{"formula": "Sc4SbTeSeS", "sg": "P2/m", "xc": "DFT-r2SCAN", "crystallographic density Dx [g/cm^3]": 5.081, "mean NN distance [Å]": 2.706, "cell length a [Å]": 6.861, "unit-cell parameter b [Å]": 3.928, "unit-cell edge length c [Å]": 6.930, "β (conventional cell) [°]": 109.0}